ScNi4Sn in F-43m, r2SCAN-optimized geometry by HSE06 + Boltzmann transport with a constant relaxation time (remark: the same calculation in r2SCAN missed its lab check on Hall coefficients for a constant mean free path) => ordinary weak-field Hall coefficient at 295 K (negative if electron-like) 1.95 ×10⁻¹⁰ m³/C
rock-salt MgO with 2 Be for Mg in 16 formula units, lowest arrangement found, stress-free, space group Cc by r2SCAN+rVV10 (remark: not checked against measurements) => mean bond length of Mg 2.084 Å, shortest bond of Mg 1.977 Å, effective coordination number of Mg 5.9, largest displacement of Mg from its ideal site 0.13 Å, mean bond length of Be 1.623 Å, shortest bond of Be 1.580 Å
Ne/1H-WS2 (one Ne atom, pristine free-standing monolayer) by r2SCAN+rVV10 (remark: r2SCAN+rVV10 missed its lab check on the few such cases measured) => energy relative to the free gas (at the transition state for passing through) 8.91 eV, adsorption energy (in its physisorption well, negative if bound) -0.054 eV, energy relative to the free gas (in its well within the opening) 8.85 eV, barrier to pass through the sheet from its physisorption well 8.96 eV, barrier from its well within the opening to the highest point of its way through 0.062 eV
cristobalite-like GeSe2 in I-42d, Gd on Ge's site by r2SCAN+rVV10 => Bader charge of the Gd atom (defect charge +1) 1.85 e, Bader charge of the Gd atom (defect charge -1) 1.80 e